First-principles data

| crystal | system | functional | remark | shortest edge of the pseudocubic cell [Å] | middle edge of the pseudocubic cell [Å] | longest edge of the pseudocubic cell [Å] |
|---|---|---|---|---|---|---|
| Ca-doped antipolar orthorhombic Pbca HfO2 with 6.25% Ca on the cation sites and 3.12% charge-compensating O vacancies on the O sites | epitaxially strained to the (111) plane of the polar phase at -2% biaxial strain, in its own lowest-energy orientation, single Hf30Ca2O62 SQS | DFT (LDA) | not checked against measurements | 4.933 | 5.019 | 5.158 |
| polar orthorhombic (Pca21) HfO2 with Gd on 6.25% of the cation sites and compensating vacancies on 1.56% of the O sites | clamped to the polar phase's (111) plane at +3% biaxial strain, in its own lowest orientation, one quasi-random Hf30Gd2O63 cell | DFT (LDA) | not checked against measurements | 5.063 | 5.075 | 5.257 |
| barium and tantalum co-doped ZrO2, monoclinic P21/c polymorph, 6.25% and 12.5% of cation sites respectively | σ = 0, single SQS configuration, Zr26Ta4Ba2O64 | DFT-HSE06 | not checked against measurements; the monoclinic phase is strongly distorted | 5.167 | 5.217 | 5.436 |
| 3.12 cat.% Al + 3.12 cat.% Gd co-doped tetragonal Hf0.5Zr0.5O2 (P42/nmc) with compensating O vacancies on 1.56% of O sites | σ = 0, single SQS configuration, Hf15Zr15AlGdO63 | r2SCAN+rVV10 | not checked against measurements | 5.075 | 5.076 | 5.186 |
| Sr-Nb co-doped Pbcn HfO2 (6.25 cat.% Sr, 12.5 cat.% Nb) | σ = 0, single SQS configuration, Hf26Nb4Sr2O64 | DFT-PBEsol | not checked against measurements | 4.950 | 5.184 | 5.626 |
| Al-Mo co-doped Pbcn HfO2 (12.5 cat.% Al, 6.25 cat.% Mo) | σ = 0, single SQS configuration, Hf26Al4Mo2O64 | DFT-r2SCAN | not checked against measurements | 4.841 | 5.142 | 5.684 |
| polar orthorhombic (Pca21) Hf0.5Zr0.5O2 with Be on 3.12% of the cation sites and compensating vacancies on 1.56% of the O sites | clamped to the polar phase's (001) plane at +2% biaxial strain, in its own lowest orientation, one quasi-random Zr16Hf15BeO63 cell | r2SCAN+rVV10 | not checked against measurements | 4.985 | 5.139 | 5.349 |
| tetragonal (P42/nmc) ZrO2 with Mg on 3.12% of the cation sites, compensating vacancies on 1.56% of the O sites and uncompensated vacancies on 3.12% of the O sites | stress-free, one quasi-random Zr31MgO61 cell | r2SCAN+rVV10 | not checked against measurements | 5.074 | 5.074 | 5.176 |
| polar orthorhombic Hf0.5Zr0.5O2 (space group 29) with cation-site Lu at 6.25% and compensating O vacancies on 1.56% of the O sublattice | epitaxially strained to the (111) plane of the polar phase at +2% biaxial strain, in its own lowest-energy orientation, single Hf15Zr15Lu2O63 SQS | DFT-PBEsol | not checked against measurements | 5.086 | 5.114 | 5.288 |
| Hf0.5Zr0.5O2 in the antipolar Pbca structure, dual-substituted on the cation sublattice with 6.25% Y and 3.12% W | σ = 0, single SQS configuration, Zr15Hf14Y2WO64 | DFT (LDA) | not checked against measurements | 4.981 | 5.030 | 5.201 |
| tetragonal (P42/nmc) ZrO2 with Ca on 6.25% of the cation sites and Nb on 12.5% of the cation sites | stress-free, one quasi-random Zr26Nb4Ca2O64 cell | r2SCAN+rVV10 | not checked against measurements | 5.076 | 5.094 | 5.241 |
| HfO2 in the antipolar Pbca structure, dual-substituted on the cation sublattice with 6.25% Y and 6.25% P | σ = 0, single SQS configuration, Hf28Y2P2O64 | DFT-PBEsol | not checked against measurements | 5.064 | 5.072 | 5.219 |
| Be-doped antipolar orthorhombic Pbca ZrO2 with 3.12% Be on the cation sites and 1.56% charge-compensating O vacancies on the O sites | epitaxially strained to the (001) plane of the polar phase at +2% biaxial strain, in its own lowest-energy orientation, single Zr31BeO63 SQS | DFT-PBEsol | not checked against measurements | 4.932 | 5.170 | 5.358 |